Q: What does DFT-PBEsol give for the (110) face of Pb2SSe (No. 99) (18.4 Å film)?
A: The mean nearest-neighbour distance is 2.824 Å, the film thickness measured between the outermost atomic centers is 15.02 Å and the shortest nearest-neighbor distance is 2.724 Å.

Task: estimate the DFT-PBEsol result for the (010) face of NbWO4 (No. 65) (3.5 Å film).
Answer: mean nearest-neighbour distance 1.956 Å, film thickness measured between the outermost atomic centers 2.640 Å and shortest nearest-neighbor distance 1.910 Å

Task: estimate the DFT-r2SCAN result for the (110) face of AlN (No. 216) (12.4 Å film).
Answer: mean nearest-neighbour distance 1.853 Å, film thickness measured between the outermost atomic centers 10.77 Å and shortest nearest-neighbor distance 1.779 Å

Task: estimate the DFT-PBE result for the (110) face of SnCuP2 (No. 122) (3.9 Å film).
Answer: mean nearest-neighbour distance 2.288 Å, film thickness measured between the outermost atomic centers 2.632 Å and shortest nearest-neighbor distance 2.211 Å

Task: estimate the DFT (LDA) result for the (110) face of Na2S (No. 225) (20.3 Å film).
Answer: mean nearest-neighbour distance 2.737 Å, film thickness measured between the outermost atomic centers 17.98 Å and shortest nearest-neighbor distance 2.692 Å

Q: What does DFT-PBE give for a (100)-oriented film of Zr3Si2 (about 11 Å thick, with Ga for the outermost Si)?
A: The mean nearest-neighbour distance is 2.684 Å, the thickness t measured between outermost atomic centres is 9.305 Å and the first-neighbor distance from a substitutional site to the film's host atoms is 2.598 Å.

Task: estimate the rVV10 result for a freestanding sheet of PtPdTe4O10 (No. 2) (2 layers).
Answer: mean nearest-neighbour distance 1.947 Å, thickness t measured between outermost atomic centres 11.00 Å and average interlayer spacing 5.074 Å

Task: estimate the DFT-PBEsol result for the (100) face of D023 Al3Zr (No. 139) (4.0 Å film).
Answer: mean nearest-neighbour distance 2.719 Å, film thickness measured between the outermost atomic centers 2.979 Å and shortest nearest-neighbor distance 2.596 Å

Q: What does DFT-PBE give for the (010) surface of PtNiSi2 (Pmn21) (5.4 Å film)?
A: The mean nearest-neighbour distance is 2.335 Å, the film thickness measured between the outermost atomic centers is 4.371 Å and the shortest nearest-neighbor distance is 2.287 Å.

Task: estimate the DFT-r2SCAN result for the (010) face of HgCd2STe2 (No. 44) (4.5 Å film).
Answer: mean nearest-neighbour distance 2.628 Å, film thickness measured between the outermost atomic centers 3.626 Å and shortest nearest-neighbor distance 2.461 Å

Task: estimate the DFT-PBEsol result for the (10-10) face of Ga2InScO6 (No. 164) (5.7 Å film).
Answer: mean nearest-neighbour distance 1.942 Å, film thickness measured between the outermost atomic centers 4.950 Å and shortest nearest-neighbor distance 1.801 Å

Task: estimate the DFT-PBEsol result for the (100) face of PdPtSi (No. 12) (13.1 Å film).
Answer: mean nearest-neighbour distance 2.409 Å, film thickness measured between the outermost atomic centers 11.04 Å and shortest nearest-neighbor distance 2.349 Å

Task: estimate the DFT-PBEsol result for the (010) face of NiFe2 (No. 71) (8.4 Å film).
Answer: mean nearest-neighbour distance 2.440 Å, film thickness measured between the outermost atomic centers 6.744 Å and shortest nearest-neighbor distance 2.419 Å

Q: What does DFT-PBEsol give for the (10-10) face of InScN2 (No. 166) (5.6 Å film)?
A: The mean nearest-neighbour distance is 2.078 Å, the film thickness measured between the outermost atomic centers is 4.428 Å and the shortest nearest-neighbor distance is 1.990 Å.

Q: What does DFT-PBEsol give for the (100) face of SnTiO4 (No. 119) (7.7 Å film)?
A: The mean nearest-neighbour distance is 1.916 Å, the film thickness measured between the outermost atomic centers is 6.526 Å and the shortest nearest-neighbor distance is 1.768 Å.

Task: estimate the DFT-PBEsol result for the (11-20) face of HfTiCN (No. 160) (7.8 Å film).
Answer: mean nearest-neighbour distance 2.087 Å, film thickness measured between the outermost atomic centers 6.269 Å and shortest nearest-neighbor distance 1.993 Å

Task: estimate the DFT-PBEsol result for the (101) face of NiS (No. 131) (11.4 Å film).
Answer: mean nearest-neighbour distance 2.127 Å, film thickness measured between the outermost atomic centers 9.611 Å and shortest nearest-neighbor distance 2.076 Å

Task: estimate the DFT-r2SCAN result for the (110) face of Cu2AgWTi (No. 107) (5.7 Å film).
Answer: mean nearest-neighbour distance 2.608 Å, film thickness measured between the outermost atomic centers 4.113 Å and shortest nearest-neighbor distance 2.515 Å

Q: What does DFT-PBEsol give for a freestanding sheet of Hf2SnSe6?
A: The mean nearest-neighbour distance is 2.637 Å, the thickness t measured between outermost atomic centres is 3.370 Å, the cell length a is 3.739 Å, the unit-cell parameter b is 19.60 Å and the average nearest-neighbor distance around Hf (CN = 6) is 2.663 Å.

Task: estimate the DFT-PBE result for the (110) surface of TiRuNiAl (P4mm) (8.7 Å film).
Answer: mean nearest-neighbour distance 2.522 Å, film thickness measured between the outermost atomic centers 6.674 Å and shortest nearest-neighbor distance 2.457 Å

Task: estimate the DFT-PBEsol result for the (010) face of WTiAsP (No. 44) (9.9 Å film).
Answer: mean nearest-neighbour distance 2.441 Å, film thickness measured between the outermost atomic centers 8.796 Å and shortest nearest-neighbor distance 2.324 Å

Q: What does DFT (LDA) give for the (11-20) surface of CoAuAl3 (P3m1) (8.2 Å film)?
A: The mean nearest-neighbour distance is 2.413 Å, the film thickness measured between the outermost atomic centers is 6.290 Å and the shortest nearest-neighbor distance is 2.314 Å.

Q: What does DFT-PBE give for the (10-10) surface of ScAlN2 (R-3m) (4.4 Å film)?
A: The mean nearest-neighbour distance is 1.942 Å, the film thickness measured between the outermost atomic centers is 3.961 Å and the shortest nearest-neighbor distance is 1.773 Å.

Task: estimate the PBE+D3(BJ) result for a sheet of MoSTe (P63mc) (2 layers).
Answer: mean nearest-neighbour distance 2.518 Å, thickness t measured between outermost atomic centres 9.840 Å and average interlayer spacing 6.447 Å

Q: What does DFT-PBE give for the (100) surface of PdNiSi2 (Pmn21) (5.1 Å film)?
A: The mean nearest-neighbour distance is 2.300 Å, the film thickness measured between the outermost atomic centers is 3.433 Å and the shortest nearest-neighbor distance is 2.246 Å.

Task: estimate the DFT-PBEsol result for the (001) face of rutile VO2 (7.0 Å film).
Answer: mean nearest-neighbour distance 1.825 Å, film thickness measured between the outermost atomic centers 5.617 Å and shortest nearest-neighbor distance 1.760 Å

Q: What does DFT-PBE give for the (100) face of NiCoGeSi (No. 4) (13.7 Å film)?
A: The mean nearest-neighbour distance is 2.338 Å, the film thickness measured between the outermost atomic centers is 12.52 Å and the shortest nearest-neighbor distance is 2.285 Å.

Q: What does rev-vdW-DF2 give for a freestanding sheet of FeS (No. 129) (1 layer)?
A: The mean nearest-neighbour distance is 2.166 Å, the thickness t measured between outermost atomic centres is 2.466 Å and the cell length a is 3.561 Å.

Q: What does DFT-PBEsol give for the (110) face of L10 FeNi (3.5 Å film)?
A: The mean nearest-neighbour distance is 2.388 Å, the film thickness measured between the outermost atomic centers is 1.677 Å and the shortest nearest-neighbor distance is 2.370 Å.

Q: What does DFT-r2SCAN give for the (110) face of half-Heusler CoTiSb (6.2 Å film)?
A: The mean nearest-neighbour distance is 2.444 Å, the film thickness measured between the outermost atomic centers is 4.504 Å and the shortest nearest-neighbor distance is 2.318 Å.

Q: What does DFT-PBEsol give for the (110) face of B1 BaTe (14.8 Å film)?
A: The mean nearest-neighbour distance is 3.394 Å, the film thickness measured between the outermost atomic centers is 12.27 Å and the shortest nearest-neighbor distance is 3.345 Å.

Q: What does DFT-PBE give for the (11-20) face of PbSnSTe (No. 160) (4.4 Å film)?
A: The mean nearest-neighbour distance is 2.746 Å, the film thickness measured between the outermost atomic centers is 2.172 Å and the shortest nearest-neighbor distance is 2.618 Å.